DFT results

formula, case, method, remark, thermochemical threshold at 0 K [eV]
gas-phase ion-pair formation e⁻ + Hf(EtCp)(NMe2)2 → Hf(EtCp)(NMe2)⁺ (rearranged) + NMe2⁻ + e⁻, -, r²SCAN-D4//ωB97X-D3(BJ), not checked against measurements, 8.47
CO + S⁺ + 2e⁻ channel in the electron ionization of gas-phase COS, -, CCSD(T)//ωB97X-D3(BJ), not checked against measurements, 13.31
the gas-phase dissociative electron attachment e⁻ + AlCl2(NHMe) → AlCl2⁻ + NHMe, -, PBE0-D3(BJ)//ωB97X-D3(BJ), not checked against measurements, 1.82
gas-phase dissociative ionization e⁻ + Mo(O)Et → MoO⁺ + C2H5 + 2 e⁻, -, CCSD(T)//ωB97X-D3(BJ), not checked against measurements; some of this molecule's thresholds have a large triples correction; a ground state's spin is unsure, 10.15
gas-phase dissociative ionization e⁻ + GaCl(NEtMe) → GaCl⁺ + NEtMe + 2 e⁻, -, B2GP-PLYP-D3(BJ)//ωB97X-D3(BJ), not checked against measurements, 10.75
electron-impact dissociative attachment of ZrF3(NH2) gas forming ZrF2(NH2) and F⁻, -, r²SCAN-D4//ωB97X-D3(BJ), not checked against measurements, 3.35
gas-phase ion-pair formation e⁻ + SH(OEt) → S(OEt)⁺ + H⁻ + e⁻, -, B2GP-PLYP-D3(BJ)//ωB97X-D3(BJ), not checked against measurements, 11.20
gas-phase ion-pair formation e⁻ + SiMe2F2 → SiMeF2⁺ + CH3⁻ + e⁻, -, B2GP-PLYP-D3(BJ)//ωB97X-D3(BJ), not checked against measurements, 11.78
gas-phase dissociative ionization e⁻ + OEt → MeCHO + H⁺ + 2 e⁻, parent molecule: ethoxyl radical, ωB97M-V//ωB97X-D3(BJ), not checked against measurements; a structure keeps a stray imaginary mode, 14.17
gas-phase ion-pair formation e⁻ + Se(NMe2) → Se⁻ + NMe2⁺ + e⁻, -, CCSD(T)//ωB97X-D3(BJ), "not checked against measurements; a ground state's spin is unsure; the ion is taken intact, though it has a lower isomer", 9.43
the gas-phase ion-pair formation e⁻ + ZrCpMe → ZrCp⁺ + CH3⁻ + e⁻, -, r²SCAN-D4//ωB97X-D3(BJ), not checked against measurements, 8.46
CHBr + I⁺ + 2e⁻ channel in the electron ionization of gas-phase CHBrI, -, PBE0-D3(BJ)//ωB97X-D3(BJ), not checked against measurements; a ground state's spin is unsure, 13.05
electron-impact fragmentation of CH2I gas into the cation CH2⁺ and the atomic anion I⁻, -, ωB97M-V//ωB97X-D3(BJ), not checked against measurements, 10.09
gas-phase dissociative ionization e⁻ + La(tBu)Cl2 → LaCl2⁺ + tBu + 2 e⁻, -, B2GP-PLYP-D3(BJ)//ωB97X-D3(BJ), not checked against measurements, 8.48
electron-impact dissociative attachment of CF3CHO gas forming CF3CO and H⁻, parent molecule: trifluoroacetaldehyde, ωB97M-V//ωB97X-D3(BJ), not checked against measurements, 3.13
electron-impact fragmentation of LuOCl gas into the cation LuCl⁺ and the atomic anion O⁻, -, B2GP-PLYP-D3(BJ)//ωB97X-D3(BJ), not checked against measurements, 11.15
TaF5⁻ formation through loss of neutral CO in DEA to gaseous TaF5(CO), -, ωB97M-V//ωB97X-D3(BJ), not checked against measurements, -0.81
gas-phase ion-pair formation e⁻ + Mo(EtCp)H2 → MoH2⁺ (rearranged) + EtCp⁻ + e⁻, -, PBE0-D3(BJ)//ωB97X-D3(BJ), not checked against measurements, 8.86
reaction AlH2(SiH3)(g) + e⁻ → AlH(SiH3)⁻(g) + H(g), -, B2GP-PLYP-D3(BJ)//ωB97X-D3(BJ), not checked against measurements, 2.05
"gas-phase electron–ZnCl2(C2H4) collision process yielding the ZnCl(C2H4)⁺ fragment ion, a neutral Cl atom and 2 free electrons", -, r²SCAN-D4//ωB97X-D3(BJ), not checked against measurements, 11.09
TaF2⁻ formation through loss of neutral OH in DEA to gaseous TaF2(OH), -, PBE0-D3(BJ)//ωB97X-D3(BJ), not checked against measurements; a ground state's spin is unsure, 4.11
gas-phase dissociative ionization e⁻ + Al(iBu)3 → Al(iBu)2⁺ + iBu + 2 e⁻, -, B2GP-PLYP-D3(BJ)//ωB97X-D3(BJ), not checked against measurements, 8.94
electron-impact dissociative attachment of BH(AsH3) gas forming B(AsH3) and H⁻, -, B2GP-PLYP-D3(BJ)//ωB97X-D3(BJ), "not checked against measurements; a ground state's spin is unsure; a species has a lower, rearranged form; the neutral has a lower form", 3.07
gas-phase ion-pair formation e⁻ + Si(NMe2)3(NEtMe) → Si(NMe2)2(NEtMe)⁺ + NMe2⁻ + e⁻, -, PBE0-D3(BJ)//ωB97X-D3(BJ), not checked against measurements, 8.54
NiCl2⁻ formation through loss of neutral PH3 in DEA to gaseous NiCl2(PH3), -, CCSD(T)//ωB97X-D3(BJ), not checked against measurements, -2.25
"gas-phase electron–SO2Br collision process yielding the SOBr⁺ fragment ion, a neutral O atom and 2 free electrons", -, CCSD(T)//ωB97X-D3(BJ), not checked against measurements, 13.00
gas-phase dissociative ionization e⁻ + Ga(OMe) → Ga + OCH3⁺ (rearranged) + 2 e⁻, -, B2GP-PLYP-D3(BJ)//ωB97X-D3(BJ), not checked against measurements, 11.32
electron-impact fragmentation of GaBr3(CO) gas into the cation GaBr2(CO)⁺ and the atomic anion Br⁻, -, PBE0-D3(BJ)//ωB97X-D3(BJ), not checked against measurements, 7.62
gas-phase dissociative ionization e⁻ + Ge(OH)(Me-amd) → Ge(Me-amd)⁺ + OH + 2 e⁻, "Me-amd: N,N'-dimethylacetamidinato", PBE0-D3(BJ)//ωB97X-D3(BJ), not checked against measurements, 9.73
electron-impact fragmentation of PHBr2 gas into the cation PBr2⁺ and the atomic anion H⁻, -, ωB97M-V//ωB97X-D3(BJ), not checked against measurements, 10.67
gas-phase dissociative ionization e⁻ + YCl2(OEt) → YCl(OEt)⁺ + Cl + 2 e⁻, -, ωB97M-V//ωB97X-D3(BJ), not checked against measurements, 11.24
the gas-phase dissociative ionization e⁻ + CF3COOH → CF3CO2 + H⁺ + 2 e⁻, parent molecule: trifluoroacetic acid, B2GP-PLYP-D3(BJ)//ωB97X-D3(BJ), this method's mean absolute error is over its lab check's limit, 18.26